With harmonic transition-state theory on rev-vdW-DF2, we obtain for the reaction Ru(cymene)(tmm)* → Ru(cyclo[C(CH(CH3)2)CHCHC(CH2)CHCH])(tmm)* + H* on Ru(0001) precovered with 10.1 H per nm² (1.59 nm² cell, cymene: p-cymene, tmm: trimethylenemethane) (remark: this method missed its lab check on clean surfaces' barriers; the search may have missed a lower arrangement of the layer; may be too fast, as any rise to the separated fragments isn't counted) a log10(k1/s⁻¹), forward step, T = 200 °C of 12.1, a log10(k1/s⁻¹), forward step, T = 300 °C of 12.3 and a log10(k1/s⁻¹), forward step, T = 400 °C of 12.4.
With harmonic transition-state theory on r2SCAN+rVV10//rev-vdW-DF2, we obtain for SiN* + * → N* + Si* on Mo(110), with * a surface site (remark: the same calculation in rev-vdW-DF2 missed its lab check on barriers) a log10(k1/s⁻¹), forward step, T = 200 °C of 9.8, a log10(k1/s⁻¹), forward step, T = 300 °C of 10.3, a log10(k1/s⁻¹), forward step, T = 400 °C of 10.7 and a log10(k_rev/s⁻¹) at 300 °C, per site at unit coverages of 5.6.